How well do first-principles methods describe olivine-type MgMnGeO4?

Longitudinal speed of sound. Measurements give 6.65 km/s (olivine structure, polycrystal, bulk density 4.35 g/cm3). Calculations give 6.68 km/s with r2SCAN+U.

Transverse speed of sound. Experiment gives 3.62 km/s (olivine structure, polycrystal, bulk density 4.35 g/cm3). Calculations give 3.57 km/s with r2SCAN+U.